First-principles data

When Li2AgP2O7 [#15] is calculated with r2SCAN meta-GGA, the mean atomic volume is 13.0 A^3/atom. We ran r2SCAN meta-GGA on AuScSnS3 [#63] and found that its mean atomic volume is 22.4 A^3/atom. When Mg2RhAg [#123] is calculated with r2SCAN meta-GGA, the mean atomic volume is 16.1 A^3/atom. When KSrLaBr6 [#163] is calculated with r2SCAN+rVV10, the mean atomic volume is 38.7 A^3/atom. When C16H10F6N2O2Pd [#2] is calculated with r2SCAN+rVV10, the mean atomic volume is 10.1 A^3/atom. When Rb2NaZnF6 [Fm-3m] is calculated with r2SCAN meta-GGA, the mean atomic volume is 14.9 A^3/atom. When Pt(SeO3)2 [#205] is calculated with r2SCAN meta-GGA, the mean atomic volume is 14.0 A^3/atom. We ran r2SCAN meta-GGA on Sr2PtAu [P21/m] and found that its mean atomic volume is 27.8 A^3/atom. We ran r2SCAN meta-GGA on CaNi2Sb2 [I4/mmm] and found that its mean atomic volume is 20.2 A^3/atom. We ran r2SCAN+rVV10 on RbBaUS4 [#107] and found that its mean atomic volume is 30.6 A^3/atom. We ran r2SCAN meta-GGA on Pb2(PO4)I [#14] and found that its mean atomic volume is 20.3 A^3/atom. When LiCu2Sn [#194] is calculated with r2SCAN meta-GGA, the mean atomic volume is 15.0 A^3/atom. When LiBa2CoH6 [#164] is calculated with r2SCAN meta-GGA, the mean atomic volume is 12.6 A^3/atom. We ran r2SCAN meta-GGA on Sc2Hf2Al [#63] and found that its mean atomic volume is 21.4 A^3/atom. We ran r2SCAN meta-GGA on Y2TiRh5B2 [#127] and found that its mean atomic volume is 14.4 A^3/atom. When Li2NiNpO6 [#1] is calculated with r2SCAN+U, the mean atomic volume is 10.5 A^3/atom.